Computed values

With MACE-MPA-0+D3(BJ) (machine-learned potential), we obtain for In2PSb (P-4m2) a volume of 30.1 Å³/atom.